Simulation summary

Q: What does optB88-vdW give for the zirconium zinc bismuth antimonide Zr6ZnBiSb in P-6, No. 174 (remark: doubtful: it includes the strain energy of another functional's geometry)?
A: The formation energy is -0.4 eV per atom.